Simulation summary

HSE06 on r2SCAN geometries gives an O atom (bonded to 1 In and 3 Zn; 2.11 Å from the defect) at an O vacancy (charge +2; the missing O was bonded to 1 In and 3 Zn; nearest metals Zn at 2.2 Å, Zn at 2.2 Å, Zn at 2.3 Å, In at 2.4 Å and Zn at 3.0 Å) in a-InGaZnO (In:Ga:Zn = 1:3:6) (remark: such values missed their lab check; a learned potential made the glass; includes a lasting rearrangement of the glass) a C_Q (e²qQ/h) of ¹⁷O of 1.74 MHz.

r2SCAN on HSE06 geometries predicts that an iridium interstitial defect in monoclinic HfO₂ (P2₁/c) (charge +2, spin 1/2, about Ci symmetry, nucleus: Ir with 4 O at 2.01 to 2.03 Å and 2 Hf at 2.58 Å, part of the defect and with the most spin) (remark: transition-metal guests' couplings missed their lab check; the orbital term is left out, and may be large; the isotropic part lacks core polarization; in a test radical the isotropic part was over 25% off the all-electron value) has an anisotropic ¹⁹³Ir hyperfine constant b (A∥ = a + 2b) of 11.1 MHz.

rev-vdW-DF2 predicts that the elementary step CH₃OH* → CH₃* + OH* over Rh(111) in the presence of 3.0 preadsorbed CH₂CHCH₂ species per nm² (A = 1.01 nm²) (remark: this method missed its lab check on clean surfaces' barriers; a lower path, on which other bonds change too, may exist) has an E_TS − E_IS, with the adsorbed reactant as initial state of 1.95 eV, an E_TS − E(separately adsorbed products) of 2.11 eV and a transition-state energy referenced to the vapour-phase reactant of 1.47 eV.

optB88-vdW//rev-vdW-DF2 gives the reaction Ru(CH2CHCH2)2(cod)* → Ru(CH2CHCH2)(CH2CCH2)(cod)* + H* on Ru(0001) precovered with 7.5 NH per nm² (1.59 nm² cell, cod: 1,5-cyclooctadiene) (remark: the same calculation in rev-vdW-DF2 missed its lab check on clean surfaces' barriers; the layer has a lower arrangement that the search missed; any barrier to entering the layer is left out) a transition-state energy referenced to the vapour-phase reactant of -0.14 eV.

ωB97M-V/SMD//B3LYP-D4 with 12 explicit outer waters and a learned potential's vibrations gives the aqueous conversion of [Sr(C4H4O6)(OH)(H2O)5]⁻ (dodecahedral, singlet, ligand bound by 2 carboxyl O, protonated at alcohol O ×2) to [Sr(C4H4O6)(OH)(H2O)5]⁻ (capped trigonal prismatic, singlet, ligand bound by 1 carboxyl O, protonated at alcohol O ×2) (ligand, in any protonation state: L-tartrate) (remark: not checked against measurements; unsure by about 10 kJ/mol) a change in standard Gibbs free energy at 25 °C of 6.0 kJ/mol.

DFT (LDA) predicts that Sr,W-codoped polar orthorhombic Hf₀.₅Zr₀.₅O₂ (Pca2₁) with 6.25% Sr and 6.25% W on the cation sites (mechanically free, single Hf₁₄Zr₁₄Sr₂W₂O₆₄ SQS, monodomain, long axis as 1, polarization as 3, sign of P taken from the fluorite reference) (remark: not checked against measurements) has an elastic constant C44 of 83 GPa, an elastic constant C55 of 84 GPa and an elastic constant C66 of 121 GPa.

HSE06 ΔSCF on r2SCAN+rVV10 geometries gives a surface O atom (bonded to Cu, and to C and Al of the adsorbate; 1.1 Å above the adsorbate-free surface's top heavy atom) beside reacted AlMe2(OiPr) (split into C4H10AlO (on Cu and O) and CH3 (on O)) on bare Cu2O(111) (coverage 0.81 per nm²) (remark: its lab check passed, but had no case like this; another termination may be more stable; the surface is metastable, as it has a lower form; includes a rearrangement of the slab; other products may be lower) an O 1s binding energy (referenced to the vacuum level of the adsorbate-free surface, calibrated to one measured line) of 537.07 eV and a XPS chemical shift of O 1s from the substrate component of 1.40 eV.

RPBE//rev-vdW-DF2 predicts that CH3CHI adsorbed on Mo(110) precovered with 1.7 PhEt per nm² (1.75 nm² cell, PhEt: ethylbenzene) (remark: the same calculation in rev-vdW-DF2 missed its lab check on clean surfaces; an adsorbed state may be short-lived; the search may have missed a lower arrangement of the layer) has a ΔE_f (vs. CH₄(g), HI(g), H₂(g)) of 3.89 eV.